Task: estimate the HSE06 hybrid DFT result for N-on-O substitutional defect near the amorphous Al<sub>2</sub>O<sub>3</sub>/amorphous InGa<sub>3</sub>Zn<sub>2</sub>O<sub>8</sub> heterointerface (a-InGa<sub>3</sub>Zn<sub>2</sub>O<sub>8</sub> side, 0.2 Å from interface 1, local coordination 1 Al + 1 Ga + 1 Zn) (remark: one site in one model; shallow levels aren't counted; a nearby site is lower; a lower state of another sort isn't counted; includes a wider rearrangement of the stack; a more oxidized form may be more stable; its depth differs with its charge).
Answer: stable charge with the Fermi level at the VBM of amorphous InGa3Zn2O8 5 e and stable charge with the Fermi level at the CBM of amorphous InGa3Zn2O8 -1 e

Q: What does PBE0-D3(BJ)/SMD//B3LYP-D4 give for the aqueous cleavage of the Si-N bond of SiF3-NHSi(NH2)3 (a cluster model of silicon nitride) by OH⁻ (3 further explicit waters, etchant at 1 mol/L, associative path) (remark: this method missed its lab check)?
A: The Gibbs energy of the reactant complex relative to the separated reactants (25 °C) is 13.4 kJ/mol, the Gibbs energy of the first transition state relative to the separated reactants (Si-O forms and H transfer, 25 °C) is 35.9 kJ/mol, the Gibbs energy of the first intermediate relative to the separated reactants (adduct, 25 °C) is -63.9 kJ/mol, the Gibbs energy of the second transition state relative to the separated reactants (H transfer, 25 °C) is -10.8 kJ/mol, the Gibbs energy of the second intermediate relative to the separated reactants (adduct, 25 °C) is -16.6 kJ/mol and the Gibbs energy of the third intermediate relative to the separated reactants (adduct, 25 °C) is -29.2 kJ/mol.

Task: estimate the HSE06-D3//r²SCAN+rVV10 result for Cl<sub>2</sub> adsorbate on a substrate-free WS<sub>2</sub> monolayer (associative (non-dissociative) adsorption at 0.72 nm⁻²) (remark: not checked against measurements).
Answer: adsorption energy (negative if bound) -0.31 eV

Task: estimate the r2SCAN meta-GGA result for a nearest-neighbor Si<sub>Hf</sub>–V<sub>O</sub> pair in ZrHfO<sub>4</sub> in Pc (O site, CN = 2 Hf + 1 Zr, ⟨d⟩ = 2.11 Å, M = 1 μB (q = +1) and 0 μB (q = 0), metastable geometry for q = +1) (remark: it has rearranged away from the named sites; one charge is never the lowest (negative U); the host also self-traps holes; such barriers missed their lab check, and real ones can be far lower).
Answer: classical capture barrier from the configuration-coordinate curves (hole capture at charge 0) 0.13 eV and Marcus capture barrier (hole capture at charge 0) 0.08 eV